At the LDA level, Fe3NiGa12 [Amm2] (remark: doubtful: it includes the strain energy of another functional's geometry) shows a formation energy of -0.30 eV per atom.

According to r²SCAN, Zn2PSb2As [Cc] has a formation energy of -0.04 eV per atom.